Computed values

According to DFT-r2SCAN, Sn4Ni3 (#12) (Ni3Sn4-type structure, axes b < c < a, β = 105°, in tension along [100], other stresses relaxed) has a [010] lateral strain at a longitudinal tensile strain of 1% of -0.3 %, a [010] lateral strain at a longitudinal tensile strain of 2.5% of -0.8 %, a [010] lateral strain at a longitudinal tensile strain of 5% of -1.7 %, a [010] lateral strain at a longitudinal tensile strain of 7.5% of -2.6 %, a [010] lateral strain at a longitudinal tensile strain of 10% of -3.7 % and a [010] lateral strain at a longitudinal tensile strain of 12.5% of -4.9 %.
At the HSE06 ΔSCF on r²SCAN+rVV10 geometries level, a Si atom (in Cl2HSi; bonded to H and 2 Cl, and to O of the surface) of reacted SiHCl3 (split into Cl2HSi (on O) and Cl (on La)) on hydroxylated hexagonal La2O3(0001) (10.0 OH/nm²) (coverage 0.83 per nm²) (remark: its lab check passed, but had no case like this; one of several forms of this termination; the surface is metastable, as it has a lower form; other products may be lower; a little less sure, as it converged slowly) shows a BE(Si 2p3/2) relative to E_vac of the surface prior to adsorption (single-line experimental calibration) of 106.48 eV.
According to PBEsol ΔSCF on r²SCAN+rVV10 geometries, a Cl atom (bonded to W) of intact adsorbed WOCl4 on bare TiN(100) surface (coverage 0.86 per nm²) (remark: not checked against measurements; a charge-transfer final state, so the main line may lie higher) has a BE(Cl 2p3/2) + Φ(adsorbate-free surface) − BE(Cl 2p3/2, Cl bonded to W in WOCl4 gas) of -5.11 eV.
According to DFT-r2SCAN, brittle cleavage on a (111) plane containing an interstitial oxygen layer in cobalt disilicide (CoSi2) (#225) (fluorite-type structure, 2.05 O per nm² or 1 per 4 primitive cells of the plane, neutral cell, cut between atomic planes 1.53 Å apart, with Si outermost on both sides, with O on the relaxed surface after cleaving) has a work function φ (of the face with O) of 5.6 eV.
According to DFT-r2SCAN, interstitial F in amorphous In-Ga-Zn oxide (In:Ga:Zn = 5:1:6) (remark: a learned potential made the glass; not checked against measurements; a lower hop is often missed; one hop doesn't show how mobile it is) has a σ_site of the lowest single-jump barrier for F migration, charge -1 of 0.50 eV.
At the DFT-HSE06 level, H_i near the interfaces of ZrO2 with a SiO2 interlayer on Si(001) (2.4 Å into the amorphous ZrO2 from interface 2, the first interface of SiO2 with ZrO2, bonded to 1 O at charge +1, bonded to 2 Zr at charge -1) (remark: one site in one model; shallow levels aren't counted) shows a q(EF = E_VBM), Si of 1 e and an equilibrium charge state at EF = EC in Si of -1 e.
According to PBEsol ΔSCF on r²SCAN+rVV10 geometries, a surface Al atom (bonded to 3 N, and to Cl of the adsorbate; 1.7 Å below the adsorbate-free surface's top heavy atom) beside reacted SiMe3Cl (split into C3H9Si (on F) and Cl (on Al)) on AlN(0001) with 0.75 F per top-layer Al atom (coverage 1.00 per nm²) (remark: its lab check passed, but had no case like this; the slab has an unscreened polarization field; the slab's own field lowers the top's lines by roughly 0.55 eV against the substrate's; its calibration, in a metal, may not carry over; other products may be lower) has a BE(Al 2p3/2) relative to E_vac of the surface prior to adsorption (single-line experimental calibration) of 79.77 eV.
According to RPBE on r²SCAN geometries, vacancy-assisted Os migration in molybdenum monocarbide (MoC) (#187) (on Mo's site, paired with a vacancy of Mo) (remark: not checked against measurements) has a solute–vacancy binding enthalpy at 0 K (positive when the pair is bound) of 0.29 eV.